First-principles data

Calculations on the neutral point defect Si_Pt (site 1 of 2) in scandium hafnium platinum silicide ScHfPt4Si2 (space group Amm2, No. 38) (32-atom cell, chemical potentials of the pure elements) with r²SCAN+SOC (remark: doubtful: it includes the strain energy of another functional's geometry) yield a defect formation energy of 2.08 eV.